According to r²SCAN, La3Cu3Ga (Cmcm) has a stiffness matrix element C11 of 95.2 GPa, a stiffness matrix element C12 of 54.6 GPa, a stiffness matrix element C13 of 47.2 GPa, a stiffness matrix element C22 of 75.9 GPa, a stiffness matrix element C23 of 47.6 GPa and a stiffness matrix element C33 of 82.7 GPa.
According to r²SCAN, TiIrGa5 (P4/mmm) has a stiffness matrix element C11 of 197 GPa, a stiffness matrix element C12 of 61.9 GPa, a stiffness matrix element C13 of 99.7 GPa, a stiffness matrix element C33 of 196 GPa, a stiffness matrix element C44 of 41.3 GPa and a stiffness matrix element C66 of 25.3 GPa.